Computed values

According to r2SCAN, the H interstitial (H_i) in AlAs (net charge -1 e) has a d(H–As) for the 2nd–5th nearest As atoms of 2.91 Å, a radial force constant kr between H and each of the 2nd to 5th closest neighbouring As atoms of 1.1 eV/Å², a H–As distance (6th nearest As atom) of 3.13 Å and a H–As stretching force constant for the 6th nearest As atom of 0.4 eV/Å².